First-principles data

With PBEsol, we obtain for PbCdH4 (P4/mmm) (at 2 GPa) a density of states N(E) averaged over approximately E_F ± 0.2 eV of 0.127 states/eV per atom.
Calculations on Cu5AgNiPt (Pmm2, orthorhombic) (+1.5% [001] uniaxial strain, lateral dimensions fixed) with PW91 yield a density of states N(E) averaged over approximately E_F ± 0.2 eV of 0.464 states/eV per atom.